{"compound": "In5AlAs3Sb3", "space_group": "Amm2", "system": "tin atom occupying an arsenic lattice site (next to 6 In), substitution level 1/12", "method": "PBEsol", "density of states within about 0.4 eV of the Fermi level [states/eV per atom]": 0.372}